crystal	symmetry	case	functional	result	experiment
2H-WSe2	P63/mmc	Fe substituting for W, under +4.5% of biaxial strain in the (0001) plane, 25% Fe	r2SCAN+rVV10	total magnetic moment per cell 2.094 μ_B; highest spin moment of any atom 2.550 μ_B	-
Sn₃SSe₅	-	neutral missing Se atom (site 1 of 5) in a sheet, 27-atom supercell	HSEsol	calculated largest gap near EF 0.951 eV; calculated gap between the highest occupied and lowest unoccupied levels 0.951 eV	-
HfZrTi2O8	Cmm2	V substituting for Ti (site 1 of 2), 25% V	DFT-PBEsol	total magnetic moment per cell 1 μ_B; highest spin moment of any atom 0.738 μ_B	-
ordered Al₀.₇₅Ga₀.₂₅As	P3m1	-	DFT-HSE06	calculated electronic band gap 1.98 eV	Al0.75Ga0.25As (alloy, F-43m): band gap = 2.0 eV (300 K, indirect, Schottky barrier photoresponse)